First-principles data

| compound | space group | case | theory | result |
|---|---|---|---|---|
| SrCa₃Cd₂O₆ | C2/m, No. 12 | - | r2SCAN | atomic volume 14.0 A^3/atom |
| tetragonal Mo2B | I4/mcm | (101) surface | r2SCAN | work function 4.02 eV |
| ordered Sn₀.₁Ge₀.₉ | P2₁, No. 4 | - | the study of doping limits (r2SCAN+rVV10, against HSE06's band edges) | n-type Fermi-level limit below EC -0.53 eV; lowest Fermi level attainable by p-type doping, referenced to the VBM -1.49 eV |
| Co₂GaGe(102̄) slab | P2₁, No. 4 | - | RPBE | DFT-RPBE adsorption energy E_ads of H -0.41 eV |
| Cs₂CuAsSe₄ | I4̄, No. 82 | - | HSE06 | theoretical E_gap 1.66 eV |
| titanium(IV) oxysulfate (TiO(SO₄)) | Pnma, No. 62 | - | HSE06 | magnetic moment 0.00 Bohr magnetons per atom |
| CsK₂In₂AlSe₆ | C2, No. 5 | - | r2SCAN+rVV10 | formation energy per atom -1.18 eV per atom |
| GaOCl | Pca21 | - | optB86b-vdW | magnetic moment 0.00 Bohr magnetons per atom |
| HgBeF₄ | Ama2, No. 40 | - | r2SCAN | density ρ 6.44 g cm⁻³; signed distance to the hull of all other phases (positive above) 18 meV/atom; E_coh per atom 3.84 eV per atom |
| Ni₂MoO₆ | Pbcn, No. 60 | - | r2SCAN+U | formation energy per atom -1.27 eV per atom |
| Ruddlesden–Popper K₂La₂Ti₃O₁₀ | - | - | r2SCAN+U+rVV10 | theoretical smallest direct gap 2.84 eV |
| K₄₀Cu₇AsO₁₆Se₈ | Fmm2, No. 42 | carriers: electrons | HSE06 | me* (HSE06, lightest direction) 0.54 m_e; me* (HSE06, heaviest direction) 0.97 m_e; assured conduction-band density of states effective mass at the HSE06 level 0.72 m_e; Nv*K* (electrons, HSE06) 0.9; assured electron complexity factor (HSE06) 0.9; smallest HSE06 direct gap between the first and second conduction bands near the band edge 0.11 eV |